Calculated properties

Crystal, Symmetry, System, Functional, Defect formation enthalpy ΔH_f [eV]
O6V2W, P4_2/mnm, "neutral O vacancy, site 8j at 0.3 0.3 0.34, O-rich", r2SCAN+U, 5.38